Simulation summary

## monoclinic TiSbSe2Te2 (Pm, monoclinic), isolated sheet, 2 ML
PBE+D3(BJ) results
remark: doubtful
work function φ: 5.2 eV

## alpha-HfNBr, isolated sheet, 1L
PBE+D3(BJ) results
theoretical direct band gap: 2.155 eV

## hexagonal AgCuGa2O4 (P-6m2, hexagonal), neutral gallium vacancy defect, 32-site supercell, all Δμ = 0 relative to the elemental phases
PBEsol results
E_f: 7.6 eV

## Sn2SSe3 (Pm), sheet, 2 layers
PET-MAD-S 1.6+D3(BJ) (machine-learned potential) results
cleaving energy: 0.3 J m-2

## wurtzite CdTe, (10-10) slab, 12.1 Å thick layer
WC results
remark: doubtful: it includes the strain energy of another functional's geometry
surface energy per unit area: 0.2 J m-2

## BaPbTi2O6 (I4mm), neutral Li interstitial, 30-atom cell
PBEsol results
largest atomic shift in the host crystal: 0.301 Å

## IrCo2NiAl4 (P4/mmm), Zn substituting for Ni, 1 in 4
PBEsol results
a: 2.902 Å
c: 11.51 Å
⟨d⟩ from the doped site to its 14 NNs: 2.693 Å
change in average atomic volume: 1.278 %

## PdPb2 (I4/mcm), neutral Pd vacancy, 24-atom cell, Pb-rich
r²SCAN results
E_f: 0.0 eV

## orthorhombic CdAlInO4 (Imma, orthorhombic)
MACE-MPA-0 (machine-learned potential) results
bulk modulus: 142 GPa

## hexagonal SrLa (P-6m2, hexagonal)
SevenNet-0 (machine-learned potential) results
softest optical mode frequency at q = 0 (negative if unstable): 30.66 cm⁻¹

## tetragonal Ti2Mo2CN (I-4m2, tetragonal), phosphorus-for-nitrogen substitution, 1 in every 5 substituted
WC results
density of states within about 0.4 eV of the Fermi energy: 0.682 states/eV per atom

## Nb4AlTe8 (F-43m)
RPBE results
remark: doubtful: it includes the strain energy of another functional's geometry
formation energy per atom: -0.4 eV atom⁻¹

## tetragonal Ba2TiTaO6 (P4/mmm, tetragonal), neutral oxygen interstitial, supercell size: 30 atoms
PBE results
remark: doubtful: the average over energy may be far from the value at the Fermi level itself, and can even change the other way
density of states within about 0.4 eV of the Fermi energy: 0.131 states/eV per atom

## hexagonal CoAg (P-6m2, hexagonal), (11-20) slab, 5.3 Å thick layer
PBEsol results
density of states within about 0.2 eV of the Fermi energy: 1.052 states/eV per atom
spin polarisation in the vicinity of the Fermi level: -71.12 %
largest atomic spin magnetic moment: 1.827 μ_B

## monoclinic Co2CuAu3In6 (P2/m, monoclinic)
WC results
density of states within about 0.4 eV of the Fermi energy: 0.512 states/eV per atom
spin polarisation in the vicinity of the Fermi level: -22.80 %
largest atomic spin magnetic moment: 0.852 μ_B

## YF3 (Pm-3m), In substituting for Y, 1 in 8
r²SCAN results
a: 4.325 Å
⟨d⟩ from the doped site to its 6 NNs: 2.107 Å
change in average atomic volume: -1.690 %

## rhombohedral Al2NP (R3m, rhombohedral), (11-20) slab, 6.9 Å thick layer
rSCAN results
electron affinity: 3.8 eV

## rhombohedral ordered Mg0.5Zn0.5Se (R3m, rhombohedral), antimony-for-magnesium substitution, 1 in every 7 substituted
PBE results
net spin magnetisation per cell: 0.924 μ_B
largest atomic spin magnetic moment: 0.206 μ_B

## Hf2N2O (I4/mmm), neutral Hf vacancy, 25-atom cell
r²SCAN results
remark: doubtful
largest atomic spin magnetic moment: 0.491 μ_B

## monoclinic Hg4SeSTe2 (Pm, monoclinic)
revPBE results
theoretical electronic band gap: 0.0 eV

## cubic ZnSe, (110) slab, 15.9 Å thick layer
HSE06@PBE results
theoretical direct band gap: 2.645 eV
measured: bulk ZnSe (F-43m): band gap 2.7 eV (bulk)

## Ti2SiGe (C2/m)
PBE results
density of states within about 0.2 eV of the Fermi energy: 0.562 states/eV per atom
shear modulus (VRH average): 52.81 GPa
polycrystalline Young's modulus (Hill): 138.5 GPa

## γ-SnF2 (P41212), (001) surface, 8.2 Å film
PBEsol results
avg. NN distance rNN: 2.074 Å
slab thickness between the outermost nuclei: 7.002 Å
shortest interatomic distance: 2.071 Å

## tetragonal WSi2 (I4/mmm, tetragonal)
PBE results
a: 3.229 Å
c: 7.868 Å
crystallographic density Dx: 9.720 g/cm³
avg. NN distance rNN: 2.612 Å
shortest interatomic distance: 2.604 Å
measured: a = 3.212, c = 7.88 Å (tetragonal), density 9.87 g/cm³ (tetragonal, theoretical density)